According to hybrid DFT (HSE06), Al_Si in orthorhombic bismuth metasilicate (Cmc2_1) (remark: further charges may be stable) has a donor level (1+/0) above Ev of 0.05 eV, a donor level (1+/0) below Ec of 3.97 eV, an acceptor level (0/1−) above Ev of 0.40 eV and an acceptor level (0/1−) below Ec of 3.63 eV.

At the r2SCAN+rVV10 with HSE06 band edges level, Se_As in tetragonal AgGa2AsSe2 (I-4m2) shows a donor level (1+/0) above Ev of 0.90 eV and a donor level (1+/0) below Ec of 0.01 eV.

At the hybrid DFT (HSE06) level, Zn vacancy in kesterite Ag2ZnGeS4 (I-4) (remark: further charges may be stable) shows a transition level (2+/0) above Ev of 0.27 eV, a transition level (2+/0) below Ec of 1.89 eV, a transition level (0/2−) above Ev of 0.77 eV and a transition level (0/2−) below Ec of 1.39 eV.

According to DD-RSH-CAM, V_S in orthorhombic YMgInS4 (Imma) (8h site at (0, 0.02, 0.25)) (remark: further charges may be stable) has a transition level (2+/0) above Ev of 1.87 eV and a transition level (2+/0) below Ec of 0.35 eV.

According to r2SCAN with HSE06 band edges, Zr_La in orthorhombic lanthanum gallium oxide has a transition level (1+/1−) above Ev of 5.18 eV and a transition level (1+/1−) below Ec of 0.24 eV.

According to DFT (r2SCAN), the (C_O–P_Si) defect complex in α-quartz silicon(IV) oxide (remark: C_O–P_Si(-1) is lower with its parts further apart) has an acceptor level (0/1−) above Ev of 4.21 eV.

At the r2SCAN+rVV10 with HSE06 band edges level, Ba_Rb in monoclinic Rb2Hg2SnTe4 (C2/m) shows a donor level (1+/0) above Ev of 0.74 eV and a donor level (1+/0) below Ec of 0.00 eV.

According to r2SCAN with HSE06 band edges, S on O's site in Ga3O3(PO4) (R3m) (site 9b at 0.21 0.79 0.77) (remark: further charges may be stable) has a transition level (4+/2+) above Ev of 1.13 eV, a transition level (4+/2+) below Ec of 4.30 eV, a transition level (2+/0) above Ev of 1.74 eV and a transition level (2+/0) below Ec of 3.69 eV.

According to hybrid DFT (HSE06), Li_Ca in orthorhombic perovskite calcium zirconium sulfide has a transition level (1+/1−) above Ev of 0.60 eV and a transition level (1+/1−) below Ec of 1.43 eV.

According to DFT (r2SCAN), the (Ga_As–Te_As) defect complex in zinc-blende gallium monoarsenide has a donor level (1+/0) above Ev of 0.04 eV and an acceptor level (0/1−) above Ev of 0.33 eV.

According to hybrid DFT (HSE06), N_i in orthorhombic Si2(CN2)N2 (Aea2) has a donor level (1+/0) above Ev of 1.63 eV, a donor level (1+/0) below Ec of 4.16 eV, an acceptor level (0/1−) above Ev of 2.27 eV, an acceptor level (0/1−) below Ec of 3.52 eV, a double acceptor level (1−/2−) above Ev of 3.58 eV and a double acceptor level (1−/2−) below Ec of 2.21 eV.

At the r2SCAN with HSE06 band edges level, H_i in trigonal BaZnO2 (barium zinc oxide) (P3_121) shows a transition level (1+/1−) above Ev of 2.75 eV and a transition level (1+/1−) below Ec of 1.19 eV.